First-principles data

The etch step I2(g) → I (held as an anion, near the surface but with no covalent bond to it) + I (on a further Si), with the surface's Si-Si parted, and Si-H formed (the first reaction of I2 near the Si-Si back bond of (*Si)SiI3; once the site has reacted with 2 HI) on Si(100)-(2×1), with one H on each dimer atom (1.18 nm² cell) was studied in r2SCAN+rVV10 (remark: this method missed its lab check on barriers; another bond may react more easily; the saddle covers only part of the step), where its activation barrier (from the adsorbed state) equals 1.03 eV, its transition-state energy (relative to the separated reactants) equals 0.52 eV, its reverse barrier equals 0.41 eV and its overall barrier (largest rise from any state to a later one) equals 1.03 eV. The etch step (*Ge)2(*GeH)Ge(OH) + H2O(g) + H2O(g) → (*Ge)(*GeH)Ge(OH)2 + *GeH + H2O(g) (H2O breaking the Ge-Ge back bond, with a second H2O as the proton's relay) on (2×1) Ge(100) with one hydrogen atom chemisorbed on each atom of the surface dimers (simulation cell of 1.28 nm²) was studied in rev-vdW-DF2//r2SCAN+rVV10 (remark: r2SCAN+rVV10 missed its lab check on barriers), where its activation barrier (from the adsorbed state) equals 1.80 eV, its transition-state energy (relative to the separated reactants) equals 0.88 eV and its reverse barrier (from the adsorbed products) equals 0.87 eV. Within ωB97M-V//r2SCAN+rVV10, the ligand transfer O* + BBr3 → O-BBr2* + Br*, which hands Br to a top Si atom (originally bonded to 4 O) on a-SiO2 with 1.4 free OH/nm² (surface area of 1.45 nm² per cell) (remark: not checked against measurements; one patch of a glass that a learned potential made; the site is in a strained three-membered ring; the surface is metastable, as it has a lower form) is found to have an activation barrier (from the adsorbed state) of 0.35 eV, a transition-state energy (relative to the separated reactants) of -0.28 eV, a reverse barrier of 1.74 eV and an overall barrier (largest rise from any state to a later one) of 0.35 eV. The reaction N-Zr(NH2)2(NMe2)* + NH3 → N-Zr(NH2)3* + HNMe2 (co-reactant's ligand exchange; following N-H* + Zr(NMe2)4 → N-Zr(NMe2)3* + HNMe2 and then N-Zr(NMe2)3* + NH3 → N-Zr(NH2)(NMe2)2* + HNMe2 and then N-Zr(NH2)(NMe2)2* + NH3 → N-Zr(NH2)2(NMe2)* + HNMe2; the grafted Zr is bonded to one N, one NH and one NH2 of the surface) on β-Si3N4(0001) with NH2 at 6.0 × 10¹⁴ cm⁻² and NH at 6.0 × 10¹⁴ cm⁻² (in-plane supercell area of 1.50 nm²) was studied in HSE06-D3(BJ)//r2SCAN+rVV10 (remark: r2SCAN+rVV10 missed its lab check on barriers), where its activation barrier (from the adsorbed state) equals 0.97 eV, its transition-state energy (relative to the separated reactants) equals 0.22 eV, its reverse barrier (from the adsorbed products) equals 0.41 eV and its overall barrier (largest rise from any state to a later one, desorption included) equals 0.98 eV.